[r2SCAN+rVV10] bilayer of BiTeI (Te-Bi-I from the bottom) on BiTeI (I-Bi-Te from the bottom) with its upper layer shifted 5/12 of the cell's long diagonal from AcB BcA stacking, sites lettered from the bottom, anions in capitals, AcB CaB is at 1/3 (remark: not checked against measurements): energy relative to AcB CaB stacking = 14.90 meV per unit cell, interlayer spacing d (between the facing atomic planes) = 3.312 angstrom, electrostatic potential difference (vacuum above minus vacuum below) = -22.8 mV